Simulation summary

orthorhombic RhPtTe₂ (Amm2); r²SCAN; bulk resistivity times mean free path along the axis where the product is largest 27.0 ×10⁻¹⁶ Ω m²
monoclinic Cs₂SbF₈ (C2/m); r²SCAN; formation energy from the elements -2.55 eV per atom
orthorhombic KCsSe (Pnma); r2SCAN+rVV10; distance to the convex hull 0.0 meV/atom; atomisation energy per atom 2.81 eV per atom; mass per unit volume 3.70 g cm⁻³
monoclinic LiUO₅B (P2₁/c); r²SCAN; mean net atomic charge of Li from Bader analysis 0.91 e; mean net atomic charge of U from Bader analysis 3.10 e; mean net atomic charge of B from Bader analysis 2.42 e; mean net atomic charge of O from Bader analysis -1.29 e
orthorhombic PtBa₅ (Pmma); r²SCAN; ħω_p 1.66 eV; square root of the mean-square Fermi velocity 2.50 ×10⁵ m/s; figure of merit ρ0λ 48.8 ×10⁻¹⁶ Ω m²; minimum unscreened plasma frequency 1.06 eV; highest plasma frequency ωp in any direction 2.12 eV; ρλ along the most favorable axis 31.8 ×10⁻¹⁶ Ω m²
rhombohedral Zn₁₅Ru₂Y₂ (R3̄m), 99Ru Mössbauer spectrum; r²SCAN; isomer shift at Ru nuclei with respect to a metallic Ru absorber -0.49 mm/s; Ru quadrupole interaction eQV_zz 0.30 mm/s; EFG tensor eigenvalue Vzz for Ru 3.87 ×10²¹ V/m²; Ru-site field-gradient asymmetry parameter 0.00
hexagonal Fe₃Mn (P6₃/mmc); r²SCAN; occupation n_3d per Mn atom 5.5; mean energy of the filled manganese 3d states measured from the Fermi level -3.66 eV; occupation n_3d per Fe atom 6.8; mean energy of the filled iron 3d states measured from the Fermi level -2.49 eV
orthorhombic Ga₆La₄O₁₅ (Ima2); r²SCAN; dE_g/dP 46.9 meV/GPa; calculated band gap volume deformation potential -6.13 eV; calculated hydrostatic deformation potential of the lowest direct gap (dE/d ln V) -6.12 eV; bulk modulus B 131 GPa
tetragonal Pt₂MnTi (P4/mmm); r²SCAN; μ0M 0.57 T; spin polarization at EF -93 %
trigonal PtPdBaO₆ (P312); r²SCAN; me* 2.10 mₑ
orthorhombic PdK₃HS₂O₆Cl₂ (Cmc2₁); HSE06; calculated bandgap energy 3.68 eV
InSb3 (P4/nmm); r2SCAN+rVV10; interband ε2 at 3 eV 15; interband ε2 at 5 eV 5.6
orthorhombic Al₂TaSc (Pmmm); r²SCAN; EFG tensor eigenvalue Vzz for Sc -3.98 ×10²¹ V/m²; Sc-site field-gradient asymmetry parameter 0.50; Sc quadrupolar coupling constant CQ (absolute value) 21.2 MHz; highest pure quadrupole resonance frequency of scandium 4.42 MHz; EFG tensor eigenvalue Vzz for Ta -22.1 ×10²¹ V/m²; Ta-site field-gradient asymmetry parameter 0.33
tetragonal Pt₃NiBa₂Sb₄ (P4̄m2); r²SCAN; 5d-projected local density of states at the Fermi level per eV per barium atom 0.45; 3d-projected local density of states at the Fermi level per eV per nickel atom 1.14; 5d-projected local density of states at the Fermi level per eV per platinum atom 0.35; 5s-projected local density of states at the Fermi level per eV per antimony atom 0.068; 5p-projected local density of states at the Fermi level per eV per antimony atom 0.48
hexagonal Au₂Pt₃Ba (P6/mmm); r²SCAN; 5d-projected local density of states at the Fermi level per eV per barium atom 0.082; 5d-projected local density of states at the Fermi level per eV per platinum atom 0.85; 5d-projected local density of states at the Fermi level per eV per gold atom 0.29
monoclinic In₂MnI₈ (C2/m); r2SCAN+U+rVV10 shifted to the HSE06 gap; refractive index nb at 589 nm 2.18; index of refraction at 34° to the a-axis for a wavelength of 589 nm 2.29; index of refraction at 589 nm for light polarized 33° from the c-axis 2.32